Q: What does the Bethe-Salpeter equation (on r2SCAN's bands, from G0W0's gap) give for α-Ga2O3 [R-3c] (gap: G0W0)?
A: The calculated optical gap (first bright exciton, based on the G₀W₀ band gap) is 5.25 eV.

Q: What does the Bethe-Salpeter equation (on r2SCAN's bands, from G0W0's gap) give for B6O3N4 [P63/m, no. 176] (gap: G0W0)?
A: The calculated optical gap (first bright exciton, based on the G₀W₀ band gap) is 6.30 eV.